First-principles data

Q: What does ωB97M-V/SMD//B3LYP-D4 give for the aqueous reaction in which HF breaks the Ge-Ge bond of the Ge model cluster GeH2(OH)-GeH3 (3 additional explicit H₂O, etchant at 1 mol L⁻¹, associative reaction path) (remark: this method missed its lab check)?
A: The free energy of the pre-reaction complex with respect to the isolated reactants at 25 °C is 17.7 kJ/mol, the ΔG_TS1 vs. isolated reactants (Ge–F bond making plus 4 H transfers, T = 25 °C) is 65.6 kJ/mol, the relative free energy ΔG of the adduct IM1 at 25 °C (separated reactants taken as zero) is 5.8 kJ/mol, the second-intermediate free energy referenced to the free reactants (bond broken, entering group bonded to the centre, 25 °C) is 140.8 kJ/mol and the G(product complex) − G(separated reactants) at 25 °C is 0.7 kJ/mol.

Task: estimate the ωB97M-V/C-PCM//B3LYP-D4 result for the aqueous cleavage of the Sc-O bond of Sc(OH)2(H2O)-OSc(OH)2(H2O) (a cluster model of Sc2O3) by acid hydrolysis with H3O⁺ (3 further explicit waters, etchant at 1 mol/L, hydrolysis) (remark: this method missed its lab check; includes the metal's uptake of water; the metal may hold too few waters; forms with a further bridge, which can be much lower, were left out).
Answer: free energy of the pre-reaction complex with respect to the isolated reactants at 25 °C -148.3 kJ/mol, Gibbs energy of activation Δ‡G from separated reactants (scandium–oxygen bond cleavage, T = 25 °C) -69.7 kJ/mol and G(product complex) − G(separated reactants) at 25 °C -68.3 kJ/mol

Task: estimate the r2SCAN-D4/SMD//B3LYP-D4 result for Ti–O hydrolysis (cluster: Ti(OH)2F-OTi(OH)3, model for: TiO2, reagent and solvent: water) (hydrolysis in pure water, 3 additional explicit water molecules) (remark: this method missed its lab check; includes the metal's uptake of water; the metal may hold too few waters; forms with a further bridge, which can be much lower, were left out).
Answer: free energy of the pre-reaction complex with respect to the isolated reactants at 25 °C -12.3 kJ/mol, Gibbs energy of activation Δ‡G from separated reactants (titanium–oxygen bond cleavage, T = 25 °C) 30.2 kJ/mol and G(product complex) − G(separated reactants) at 25 °C 20.6 kJ/mol

Task: estimate the ωB97M-V/C-PCM//B3LYP-D4 result for the NH3-aided reaction of Si(OH)3-N(SiH3)2 (SiN cluster model) with liquid water to break the Si-N bond (3 additional explicit H₂O, etchant at 1 mol L⁻¹, associative reaction path) (remark: this method missed its lab check).
Answer: free energy of the pre-reaction complex with respect to the isolated reactants at 25 °C 18.0 kJ/mol, ΔG at 25 °C from the separated reactants to the first transition state (Si–O bond formation with hydrogen transfer) 62.5 kJ/mol, relative Gibbs energy of the intermediate adduct (25 °C, separated reactants taken as zero) 48.0 kJ/mol, ΔG‡ of the second TS (Si–N scission with H transfer, 25 °C) measured from the separated reactants 80.0 kJ/mol and G(product complex) − G(separated reactants) at 25 °C 11.3 kJ/mol

Q: What does r2SCAN-D4/SMD//B3LYP-D4 give for In-N bond breaking by HF(aq) in InN modeled as an In(OH)2(H2O)-NH2 cluster (1 M etchant, 3 more waters treated explicitly, bond from the metal to the incoming group forms first) (remark: this method missed its lab check; includes the metal's uptake of water; the metal may hold too few waters)?
A: The free energy of the pre-reaction complex with respect to the isolated reactants at 25 °C is -39.8 kJ/mol, the G_rel of the 1st TS (forming In–F bond, 25 °C, zero at separated reactants) is -16.5 kJ/mol, the Gibbs free energy of the intermediate (bond intact, new non-water ligand on the metal) relative to the separated reactants at 25 °C is -49.5 kJ/mol, the ΔG(isolated reactants → transition state 2) for cleavage of the In–N bond at 25 °C is 2.4 kJ/mol and the G(product complex) − G(separated reactants) at 25 °C is -16.4 kJ/mol.

Task: estimate the PBE0-D3(BJ)/SMD//B3LYP-D4 result for the H2SO4-promoted aqueous-phase hydrolysis of the Si-O linkage in the Si(OH)2F-OSiH3 cluster representing SiO2 (with 3 extra water molecules treated explicitly, 1 mol L⁻¹ preassembled etchant, via an associative pathway) (remark: this method missed its lab check).
Answer: free energy of the pre-reaction complex with respect to the isolated reactants at 25 °C 16.4 kJ/mol, G_rel of the 1st TS (forming Si–O bond, 25 °C, zero at separated reactants) 58.1 kJ/mol, relative free energy ΔG of the adduct IM1 at 25 °C (separated reactants taken as zero) 40.9 kJ/mol, ΔG of TS2 vs. separated reactants (H transfer, 25 °C) 59.7 kJ/mol, ΔG(separated reactants → adduct Int2) at 25 °C 57.2 kJ/mol and relative Gibbs energy of intermediate 3 (adduct, 25 °C, separated reactants = 0) 60.0 kJ/mol

Task: estimate the r2SCAN-D4/SMD//B3LYP-D4 result for the aqueous cleavage of the Si-F bond of Si(OH)F2-F by OH⁻ (3 further explicit waters, etchant at 1 mol/L, associative path) (remark: this method missed its lab check).
Answer: free energy of the pre-reaction complex with respect to the isolated reactants at 25 °C -49.3 kJ/mol, ΔG_TS1 vs. isolated reactants (Si–O bond making plus 2 H transfers, T = 25 °C) -8.4 kJ/mol, relative Gibbs energy of the intermediate adduct (25 °C, separated reactants taken as zero) -72.7 kJ/mol, ΔG(isolated reactants → transition state 2) for cleavage of the Si–F bond at 25 °C -42.2 kJ/mol and G(product complex) − G(separated reactants) at 25 °C -65.9 kJ/mol

Task: estimate the r2SCAN-D4/SMD//B3LYP-D4 result for Si–N bond cleavage in SiH(NH2)2-NHSiH3 (a cluster model of H-rich nitride or polysilazane) by HF2⁻ in aqueous solution (3 additional explicit H₂O, etchant at 1 mol L⁻¹, associative reaction path) (remark: this method missed its lab check).
Answer: free energy of the pre-reaction complex with respect to the isolated reactants at 25 °C 15.5 kJ/mol, G_rel of the 1st TS (forming Si–F bond, 25 °C, zero at separated reactants) 29.2 kJ/mol, relative free energy ΔG of the adduct IM1 at 25 °C (separated reactants taken as zero) -43.3 kJ/mol, ΔG(separated reactants → transition state 2) for forming the Si–F bond at 25 °C 23.1 kJ/mol, ΔG(separated reactants → adduct Int2) at 25 °C -7.5 kJ/mol and ΔG(separated reactants → H-transfer TS3) at 25 °C 4.3 kJ/mol